H-covered Si(001)-2×1 with rebonded SB steps, reaction Si2H6(g) + H* → Si2H5* + H2(g) (exchange with a surface group; the molecule's Si atom gives one of its own H atoms to the leaving group, and takes the surface's) at a surface Si atom that is rebonded to a step, 4.73 nm² slab cell
functional: transition-state theory on ωB97M-V//r²SCAN+rVV10 with a CCSD(T) cluster correction
remark: not checked against measurements
common logarithm of the barrier-crossing frequency per free site, in s⁻¹, from the gas at 1 Torr and 400 °C: -10.5
common logarithm of the barrier-crossing frequency per free site, in s⁻¹, from the gas at 1 Torr and 600 °C: -7.1
common logarithm of the barrier-crossing frequency per free site, in s⁻¹, from the gas at 1 Torr and 800 °C: -5.0
common logarithm of the barrier-crossing frequency per free site, in s⁻¹, from the gas at 1 Torr and 1000 °C: -3.5
log10 of the rate constant in s⁻¹ from the adsorbed state at 400 °C: -3.5
log10 of the rate constant in s⁻¹ from the adsorbed state at 600 °C: 0.5

α-cristobalite SiO$_{2}$(101) terminated by 4.9 non-geminal single silanol groups per nm², reaction O-HfBr3* + NH3 → O-HfBr2(NH2)* + HBr (co-reactant's ligand exchange; following O-H* + HfBr4 → O-HfBr3* + HBr; the grafted Hf is bonded to one O and one OH of the surface), 1.63 nm² slab cell
functional: transition-state theory on r²SCAN+rVV10
remark: this method missed its lab check on barriers; the products lie above the transition state
common logarithm of the barrier-crossing frequency per free site, in s⁻¹, from the gas at 1 Torr and 300 °C: -2.8
common logarithm of the barrier-crossing frequency per free site, in s⁻¹, from the gas at 1 Torr and 400 °C: -2.2
log10 of the rate constant in s⁻¹ from the adsorbed state at 100 °C: -9.4
log10 of the rate constant in s⁻¹ from the adsorbed state at 200 °C: -4.8
log10 of the rate constant in s⁻¹ from the adsorbed state at 300 °C: -1.8
log10 of the rate constant in s⁻¹ from the adsorbed state at 400 °C: 0.3